Computed values

DFT (PBE) gives Ti2Pt2SnPb [P-4m2] (remark: doubtful: it includes the strain energy of another functional's geometry) a mixing energy relative to TiPtSn and TiPtPb in the F4̄3m structure of -0.040 meV atom⁻¹.